Calculated properties

Formula  Symmetry  System  Method  Remark  Result
ordered Sn0.25Ge0.375Si0.375  R3m, No. 160  -  PET-OMAD-S (machine-learned potential)  -  softest optical mode frequency at q = 0 (negative if unstable) 35.88 cm^-1
PtO8ICl  R3  -  HSE  -  calculated band-gap energy 1.10 eV
MnBC  P-6m2, No. 187  -  GGA-PBE  -  average volume per atom 8.2 A^3/atom
ordered YSc0.5In0.5N2  C2/m, No. 12  +2% biaxial strain parallel to (100)  LDA  -  calculated band-gap energy 0.81 eV
Y6InBN8  C2/m  -  LDA  -  E_form -1.60 eV/atom
SnSi6C7  I-4m2, No. 119  -  GGA-PBE  doubtful  harmonic average of the effective mass of holes over crystal directions 0.632 mₑ
WSSe  -  sheet  GGA-PBE  without LO-TO splitting  highest phonon wavenumber at q = 0 (without LO–TO splitting) 409 cm^-1
TiSnS4  -  sheet, under an in-plane biaxial strain of +2%  HSE  -  E_vac − E_CBM 6.21 eV
gallium nitride  -  sheet  PBE+D3  -  valence band maximum below the vacuum level 5.28 eV
TaNb5N6  P-6  -  r²SCAN  -  average volume per atom 11.4 A^3/atom
Hf2Zr3TiN6  P3m1  -2.4% biaxial strain in the (0001) plane  GGA-PBEsol  -  a-axis lattice constant 3.093 Å; cell parameter along the c axis 15.84 Å; theoretical density 9.648 g/cm3; mean nearest-neighbour (NN) spacing 2.202 Å; minimum first-shell distance around Hf 2.199 Å; longest Hf–X distance (X = first-shell neighbor) 2.208 Å
BaSrNI  R3m, No. 160  -  GGA-PBEsol  -  softest optical mode frequency at q = 0 (negative if unstable) 57.29 cm^-1; average high-frequency dielectric constant 6.101; n∞ (orientational average) 2.470
AuCu3-type ScPd3  -  constrained to the LuPd3 lattice  PBE+SOC  -  density of states N(E) averaged over approximately EF ± 0.2 eV 0.648 states/eV per atom; ⟨vF⟩ 3.662 10⁵ m/s
SnSi3C4  P-43m  -0.8% uniaxial strain along [111]  r²SCAN  -  harmonic average of the effective mass of holes over crystal directions 0.592 mₑ; energy relative to the unstrained structure 1.068 meV per atom; axial stress under uniaxial loading (tensile positive) -3.695 GPa
Pd2GeSi  P21  -  PET-OMat-S (machine-learned potential)  -  average volume per atom 15.5 A^3/atom
scandium aluminate  R3c, No. 161  -  GGA-PBE  -  harmonic average of the effective mass of holes over crystal directions 1.104 mₑ